Simulation summary

Crystal, Space group, System, Functional, Remark, Result
Ru₄FeIr₄, "I4/mmm, no. 139", -, r2SCAN, -, lattice constant a 8.066 Å; length of lattice vector c 3.792 Å; ρ_calc 16.54 g/cm^3; average nearest-neighbor distance 2.647 Å; minimum atomic pair distance r_min 2.613 Å
ScSe₂, "C2/m, no. 12", "(001) facet, 10.4 Å film", HSE06, -, surface energy σ 0.30 J m-2
lithium borocarbide (LiBC), "P6₃/mmc, no. 194", "Cd incorporated on the B sublattice (Cd_{B}), 1 in 18", LDA, doubtful: it includes the strain energy of another functional's geometry, substitutional energy 8.14 eV
Ti₂RuPt₅, "Pbam, no. 55", "neutral Pt-site vacancy (V_{Pt}) (site 3 of 3), 32-atom cell, from the pure elements", HSE06, doubtful: it includes the strain energy of another functional's geometry, formation energy E_f 2.74 eV
YGaO₃, "C2/c, no. 15", -, HSE06, -, lattice constant a 10.11 Å; cell parameter along the b axis 9.532 Å; length of lattice vector c 5.654 Å
Sc₅Bi₄Se, -, "slab model of the (001) surface, about 15 Å thick (on the ordered crystal's own axes), with In for the outermost Bi", PBEsol, -, mean density of states in a window of roughly ±0.2 eV centred on EF 0.646 states/eV per atom
HfZr₃Ta₂N₆, "Cm, no. 8", "neutral Zr antisite on the Ta site (Zr_{Ta}) (site 2 of 2), 36-atom cell, from the pure elements", BEEF-vdW, doubtful: it includes the strain energy of another functional's geometry, formation energy E_f -1.28 eV
W₂Ru₃Co₃, "P-6m2, no. 187", -, r2SCAN, -, lattice constant a 5.312 Å; length of lattice vector c 4.187 Å
MgPtPd₄, "Cmmm, no. 65", "(010) facet, 11.6 Å film", EAM (force field), -, surface energy σ 1.76 J m-2
Ti₃Pd₅, "P4/mmm, no. 123", "Cd incorporated on the Pd sublattice (Cd_{Pd}) (next to 5 Pd and 5 Ti), 20% Cd", r2SCAN, -, lattice constant a 3.309 Å; length of lattice vector c 11.69 Å; mean dopant-site bond length (CN = 10) 2.881 Å; ΔV_atom/V_atom 4.221 %
Nb₂W₃Si₃C₈, "P3m1, no. 156", "In incorporated on the Nb sublattice (In_{Nb}) (site 1 of 2), 25% In", r2SCAN, -, mean density of states in a window of roughly ±0.4 eV centred on EF 0.395 states/eV per atom
AgAu₃Ga₃, "Fmm2, no. 42", -, r2SCAN, doubtful: the cell and its end members may not have kept one structure, mixing energy relative to Ag₄Ga₃ and Au₄Ga₃ in the I4mm structure -34.37 meV atom⁻¹
Zr₂ZnGa₃, "R-3m, no. 166", "Y incorporated on the Zr sublattice (Y_{Zr}), 1 in 8", r2SCAN, -, lattice constant a 5.287 Å; length of lattice vector c 12.71 Å; mean dopant-site bond length (CN = 16) 3.148 Å; ΔV_atom/V_atom 1.664 %
ordered In₀.₅Al₀.₅Sb, "Pm, no. 6", "Sn incorporated on the In sublattice (Sn_{In}) (site 3 of 3), 1 in 12", PBEsol, -, calculated largest gap near EF 0.328 eV; calculated energy separation between the highest filled and lowest empty states 0.000 eV
La-438 (La₄Ni₃O₈), "I4/mmm, no. 139", -, AM05, -, mean density of states in a window of roughly ±0.4 eV centred on EF 0.406 states/eV per atom
PdAuAg4, C2/m, "(100) surface, 8.5 Å film", PBEsol, -, work function Φ 4.27 eV